First-principles data

- Pb3SiGe2Cl18 [R32, #155]: PBE (remark: doubtful: it includes the strain energy of another functional's geometry) energy of mixing from PbGeCl6 and PbSiCl6 in the P312 structure -0.017 meV/atom